DFT results

HSEsol predicts that ordered Zr0.75Ti0.25O2 (space group P-43m, #215) (+1.6% biaxial strain in the (001) plane) has a theoretical band gap of 4.99 eV.
DFT-PBEsol gives CrB-type YSi an electron-phonon coupling constant λ of 0.244 and an electrons' mean free path at 300 K of 8.316 nm.
vdW-DF2 gives VPt (space group P4/mmm, #123) (+3% biaxial strain in the (100) plane) a lowest optical phonon at the zone centre (negative if imaginary) of 107.6 cm⁻¹.
r2SCAN+SOC gives NaCl-type CrC (-0.8% biaxial strain in the (110) plane) a density of states within about 0.2 eV of the Fermi level of 0.485 states/eV per atom, a largest spin moment on one atom of 2.162 μB and a largest orbital moment on one atom, in size of 0.022 μB.
DFT-r2SCAN gives ordered Sn0.125Si0.875 (space group R3m, #160) (-1% biaxial strain in the (0001) plane) a theoretical band gap of 0.00 eV.
DFT-r2SCAN predicts that CuAu2BiSe4 (space group I-42m) has a volume of 26.1 Å³ per atom.
PBEsol+D3(BJ) predicts that SrAl3Si (space group I4mm, #107) has a volume of 20.0 Å³ per atom.
DFT-PBEsol gives SrZnAs (space group C2/m) a bulk modulus of 50 GPa.
PET-OMAD-S (machine-learned potential) predicts that ordered HgS0.5Te0.5 (space group P3m1, #156) has a volume of 29.8 Å³ per atom.
SevenNet-0 (machine-learned potential) predicts that Ta2V3 (space group Fmmm, #69) has a volume of 15.4 Å³ per atom.
DFT-r2SCAN gives Sc3TiIn4 (space group I4/mmm, #139) a volume of 21.5 Å³ per atom.
DFT-PBEsol predicts that ordered Zn0.75Cd0.25S (space group P-43m, #215) has a mean lattice thermal conductivity at 300 K of 16.31 W/(m K) and a mean lattice thermal conductivity at 300 K with a single isotope of each element of 17.39 W/(m K).